Formula, Space group, Method, Result
Ga₃Ge₂RhY₃, "P6̄2m, No. 189", r2SCAN meta-GGA, n(Ga 4p) per atom summed over filled states 2.1; EF-referenced center of mass of the occupied Ga 4p partial DOS -3.67 eV; n(Ge 4s) per atom summed over filled states 1.3; EF-referenced center of mass of the occupied Ge 4s partial DOS -9.19 eV; n(Ge 4p) per atom summed over filled states 3.0; EF-referenced center of mass of the occupied Ge 4p partial DOS -3.10 eV
C19H15NO2, P-1, r2SCAN+rVV10, n(N 2p) per atom summed over filled states 3.4; occupied N 2p band center relative to the valence band maximum -6.02 eV
CrF₆FeNa, "P321, No. 150", r2SCAN+U, n(Fe 3d) per atom summed over filled states 6.1; occupied Fe 3d band center relative to the valence band maximum -3.35 eV; n(Cr 3d) per atom summed over filled states 3.9; occupied Cr 3d band center relative to the valence band maximum -3.51 eV; n(F 2p) per atom summed over filled states 5.7; occupied F 2p band center relative to the valence band maximum -5.22 eV
C₁₄H₁₁N₂NdO₁₁, "P1̄, No. 2", r2SCAN+rVV10, n(N 2p) per atom summed over filled states 3.5; occupied N 2p band center relative to the valence band maximum -3.72 eV; n(H 1s) per atom summed over filled states 0.5; occupied H 1s band center relative to the valence band maximum -6.21 eV; n(Nd 5d) per atom summed over filled states 1.2; occupied Nd 5d band center relative to the valence band maximum -3.20 eV
AtBa₂C₂, "C2/c, No. 15", r2SCAN+rVV10, n(Ba 5p) per atom summed over filled states 5.9; EF-referenced center of mass of the occupied Ba 5p partial DOS -14.31 eV; n(C 2p) per atom summed over filled states 3.4; EF-referenced center of mass of the occupied C 2p partial DOS -4.39 eV; n(At 6p) per atom summed over filled states 5.7; EF-referenced center of mass of the occupied At 6p partial DOS -4.62 eV
LaCoSi2, Cmcm, r2SCAN meta-GGA, n(Si 3p) per atom summed over filled states 2.9; EF-referenced center of mass of the occupied Si 3p partial DOS -3.12 eV
O₂S₃Sb₃, "I4/mmm, No. 139", r2SCAN+rVV10, n(S 3p) per atom summed over filled states 4.5; EF-referenced center of mass of the occupied S 3p partial DOS -3.73 eV
AgZn2WO6, P1, r2SCAN meta-GGA, n(O 2p) per atom summed over filled states 5.0; occupied O 2p band center relative to the valence band maximum -3.43 eV